First-principles data

[GGA-PBEsol] cluster of 4 Ni atoms on a 1L h-BN sheet, no reaction with the surface (remark: the same calculation in r2SCAN+rVV10 missed its lab check): energy of the heaped or upright form less the flat-lying form = -1.49 eV
[r2SCAN+rVV10] bulk Zn0.67Mg0.33O in the B4 (wurtzite) phase, ordered alloy with zigzag chains of the rarer cation, stress-free (remark: not checked against measurements): edge a of its 12-atom cell = 5.607 Å, edge b of its 12-atom cell = 5.609 Å, edge c of its 12-atom cell = 5.167 Å
[ωB97M-V without VV10//ωB97X-D3(BJ)] gaseous allyl, name: allyl radical (remark: not checked against measurements): mean static electronic polarisability = 6.31 Å³
[ωB97M-V//r2SCAN+rVV10] HF adsorbed on the fluorinated α-Al2O3(0001) surface with a bridging F density of 15.3 nm⁻², associative (non-dissociative) adsorption at 0.73 nm⁻² (remark: not checked against measurements): Ead (negative values indicate attraction to the surface) = -0.13 eV
[RPBE//rev-vdW-DF2] Al(N(CH3)2)2(EtCp) adsorbed on Al/Co-terminated CoAl(110) (remark: the same calculation in rev-vdW-DF2 missed its lab check): adsorption energy, with more negative values meaning stronger binding = -0.64 eV, formation energy relative to Al(s), CH4(g), NH3(g) and H2(g) = 11.84 eV
[transition-state theory on rev-vdW-DF2//r2SCAN+rVV10] amorphous HfO2 with 6.7 OH per nm², reaction O-H* + Hf(OtBu)4 → O-Hf(OtBu)3* + tBuOH (Hf(OtBu)4 = tetrakis(tert-butoxo)hafnium) at a full inhibitor layer of aniline (bound by aniline + OH* → C6H6N* + H2O; 4.2 per nm²), less one molecule per cell,, 1.19 nm² cell, gas at 10 Pa (remark: not checked against measurements; a surface atom is drawn up, over an unknown barrier; an unconfirmed saddle; crowded by its periodic images; one patch of a glass that a learned potential made; with estimated vibrations): activation energy for reaction out of the adsorbed state from the Arrhenius equation at 250 °C = 1.44 eV, log10 of the forward rate constant from the adsorbed state (s⁻¹) at 250 °C = -3.0
[detailed balance with unit sticking on optB88-vdW//rev-vdW-DF2] TiBr4 adsorbed on N/Ti-terminated TiN(100) (remark: the same calculation in rev-vdW-DF2 missed its lab check on binding energies): log10(kd/s⁻¹) for desorption at 200 °C = -23.1, log10(kd/s⁻¹) for desorption at 300 °C = -16.0, log10(kd/s⁻¹) for desorption at 400 °C = -11.0
[HSE06 (relaxed in HSE06)] H interstitial in amorphous In-Ga-O (In:Ga = 1:5), sample #8 (180 atoms), Fermi level at the CBM, relative to ½H2 (remark: a learned potential made the glass; not checked against measurements): E_f at the most stable site (q = +1) = -0.52 eV, E_form at the most stable site (q = -1, hydride only for q = -1) = 0.39 eV, formation energy of a hydroxyl with two nearby trapped electrons at the most stable site in charge state -1 = -0.31 eV
[r2SCAN on HSE06 geometries] Si, Cu substitutional, charge 0, spin 1/2, about Cs symmetry, nucleus: Cu with 4 Si at 2.28 to 2.37 Å, part of the defect, 2.37 Å from the atom with the most spin (remark: transition-metal guests' couplings missed their lab check; not the lowest state that a search found; not HSE06's ground state; may be spin-contaminated; sensitive to the k-mesh; rough, as it's sensitive to the k-mesh; the orbital term is left out, and may be large): anisotropic part (A∥ − A_iso)/2 of the ⁶³Cu hyperfine interaction = -70.3 MHz
[GGA-PBEsol] interstitial F at the (211) twin boundary in C11b WSi2, one solute atom per 0.85 nm² (remark: not checked against measurements): Rice-Wang change in work of separation per solute atom, solute at its most stable site on either fracture surface (negative if embrittling) = -3.70 eV
[r2SCAN-D4//ωB97X-D3(BJ)] the gas-phase ion-pair formation e⁻ + AsOBr2 → AsOBr⁺ + Br⁻ + e⁻ (remark: not checked against measurements): 0 K thermochemical limit for the reaction = 8.10 eV
[DD-PBE0 on HSE06 geometries] HfSiO4 (I4_1/amd), interstitial H atom neighboring N replacing O, charge -1, spin 1/2, about C1 symmetry, nucleus: O with 1 Si at 1.61 Å and 2 Hf at 2.18 to 2.19 Å, 2.19 Å from the atom with the most spin (remark: this charge is never the stable one): isotropic hyperfine parameter a for ¹⁷O = 7.45 MHz, anisotropic part b of the ¹⁷O hyperfine interaction (A∥ = a_iso + 2b) = -1.54 MHz, spin density integrated over the atom's Voronoi cell = 0.045 electrons
[r2SCAN ΔSCF on r2SCAN+rVV10 geometries] NH2/NH-terminated a-Si3N4 (4.3 NH2 nm⁻², 4.3 NH nm⁻²), N atom (bonded to 2 C and Hf, and to Si of the surface) of intact adsorbed Hf(NMe2)4, adsorbed at an areal density of 0.86/nm² (remark: not checked against measurements; one small patch, and a learned potential made the glass; the surface is metastable, as it has a lower form; a bond of the surface opens): N 1s binding energy shift relative to N bonded to 2 C and one Hf in gas-phase TDMAH = 0.61 eV, initial-state N 1s binding energy shift (vs. N bound to 2 C and Hf in gaseous TDMAH) = 1.54 eV, screening contribution ΔE_scr to the N 1s XPS shift from N with 2 C and one Hf as nearest neighbours in Hf(NMe2)4 vapour = -0.93 eV
[HSE] O vacancy plus added NH near the interface between amorphous Al2O3 and the amorphous InGa3Zn2O8 beneath it, 0.7 angstroms inside the Al2O3 (amorphous) from interface 1 (remark: one site in one model; a lower structure may be missing; includes a wider rearrangement of the stack; not checked against measurements): NH-radical binding energy (bound if >0), q = +2 before and after binding = 1.96 eV, energy released on binding a free NH radical with the Fermi level at the top of the amorphous InGa3Zn2O8 valence band = 1.96 eV, binding energy EB w.r.t. an isolated NH radical (EF = (EC + EV)/2 in a-InGa3Zn2O8, positive means bound) = 2.00 eV, Eb(NH) (free-radical reference, EF = E_CBM of a-InGa3Zn2O8, positive if bound) = 4.86 eV
[DD-r2SCAN] baddeleyite (ZrO2), W replacing Zr, total magnetic moment 1 μB for q = +1 and 2 μB for q = 0 (remark: the host also self-traps holes; such barriers missed their lab check, and real ones can be far lower): activation barrier for capture of a hole at charge 0, Marcus model = 1.93 eV
[ωB97X-D3(BJ)] homogeneous gas reaction in which NbF5 and Al(CH3)2Cl swap ligands to yield NbClF4 and Al(CH3)2F: entropy of reaction at 298 K and 1 bar = 10.4 J/(mol K), zero-point energy difference (products minus reactants) = -0.2 kJ mol⁻¹
[LAK on r2SCAN geometries] amorphous In-Zn oxide (In:Zn = 1:3), O atom (bonded to 1 In and 3 Zn at 1.97 to 2.16 Å) (the higher in coupling of 2 such), defect-free, quenched sample 3 (remark: such values missed their lab check; a learned potential made the glass): electric quadrupole coupling constant C_Q of the O-17 nucleus = -1.09 MHz
[RPBE//rev-vdW-DF2] surface reaction Ru(CH2CHCHCH2)(CO)3_ads → Ru(CH2CHCHCH)(CO)3_ads + H_ads on single-crystal Ru(0001) (remark: this method puts whole depositions too far uphill): reaction energy E_rxn, non-interacting separate adsorbates = -0.28 eV
[r2SCAN+rVV10] atomic S adsorbed on bare C54-TiSi2(001), areal density of adsorbates: 0.64 nm⁻² (remark: the thin slab distorts; the surface is metastable, as it has a lower form): shortest adsorbate–surface S–Ti distance = 2.73 Å, shortest adsorbate–surface S–Si distance = 2.23 Å
[r²SCAN] amorphous InGaZnO4 cooled from the melt at 270 K/ps, In atom (with a share of the trapped electrons; neighbours O at 2.15, 2.22 and 2.33 Å; nearest metal Zn at 3.01 Å; 2.03 Å from the defect) at an O vacancy holding one H (charge -1; as H on metal; the missing O was bonded to 2 In and 1 Ga; nearest metals Zn at 1.7 Å, In at 2.0 Å, In at 2.5 Å, Zn at 3.0 Å and Ga at 3.5 Å) (remark: such values missed their lab check, which had only other elements; a learned potential made the glass; it may ionize in a larger cell; metals trap two of the electrons, and in HSE06 such forms are almost never as stable as charge +1): ¹¹⁵In C_Q = 234 MHz, EFG tensor asymmetry = 0.67
[r²SCAN] gallium zinc oxide (amorphous, 1 Ga per 1 Zn), O atom (neighbours Ga at 1.77 Å (which has 3 O), Ga at 1.80 Å (4 O); 2.88 Å from the defect) at an O vacancy holding two H (charge 0; as two H on metals; the missing O was bonded to 2 Ga and 2 Zn; nearest metals Ga at 1.9 Å, Zn at 2.3 Å, Zn at 2.7 Å, Zn at 3.0 Å and Ga at 3.0 Å) (remark: such values missed their lab check; a learned potential made the glass): electric quadrupole coupling constant C_Q of the O-17 nucleus = -5.17 MHz, EFG tensor asymmetry = 0.74
[r²SCAN] InP (F-43m), intrinsic stacking fault on (111), repeated every 48 Å (remark: not checked against measurements; a shift away from the gap comes only from the repetition): calculated bandgap narrowing = -0.004 eV, valence band maximum relative to that of the perfect crystal = 0.009 eV, conduction band offset relative to the perfect crystal (positive upward) = 0.013 eV
[harmonic transition-state theory on optB88-vdW//rev-vdW-DF2] step in which adsorbed Al(CH3)2Cl2 and adsorbed Ti(CH3)Cl2 react to give adsorbed Ti(CH3)2Cl2 and adsorbed Al(CH3)Cl2 on Al-terminated Al3Ti(110) (remark: the same calculation in rev-vdW-DF2 missed its lab check on barriers; close to its periodic image, so may depend on the cell's size; only an estimate, as no saddle converged): log10 k_fwd (s⁻¹ per site, unit coverages) at 200 °C = 3.4, log10 k_fwd (s⁻¹ per site, unit coverages) at 300 °C = 4.8, log10 k_fwd (s⁻¹ per site, unit coverages) at 400 °C = 5.7, log10 of the reverse rate constant in s⁻¹ at 300 °C, per site at unit coverages = 1.7
[r2SCAN+rVV10] amorphous SiO2 surface bearing 4.1 OH groups per nm², reaction O-H* + Ru(tmm)(CO)3 → O-Ru(CO)3(tmm·H)* (Ru(tmm)(CO)3 = tricarbonyl(trimethylenemethane)ruthenium) at a full inhibitor layer of 2,2,6,6-tetramethyl-3,5-heptanedione (enol) (bound by Hthd + OH* → C11H19O2* + H2O; 1.4 per nm²), slab cell with a surface area of 1.45 nm² (remark: an unconfirmed saddle; one patch of a glass that a learned potential made; the reference layer relaxed to a lower form; the slab has a lower form): H–C distance of the forming or breaking bond in the activated complex = 1.19 Å, Ru–O distance of the forming or breaking bond in the activated complex = 3.09 Å, O–H distance of the forming or breaking bond in the activated complex = 1.68 Å, Ru–C distance of the forming or breaking bond in the activated complex = 2.47 Å